Formula & Symmetry & Theory & Remark & Mixing energy relative to Te and Se in the P3121 structure [meV atom⁻¹] \\
\hline
TeSe$_2$ & C2 & LAK & doubtful: it includes the strain energy of another functional's geometry & 8.435 \\